Within r2SCAN meta-GGA, Li2MgSnS4 in Pna21, #33 is found to have a V/N of 22.3 Å3/atom. BeBrF in P212121, #19 was studied in HSE06 hybrid DFT, where its enthalpy of formation equals -2.25 eV/atom.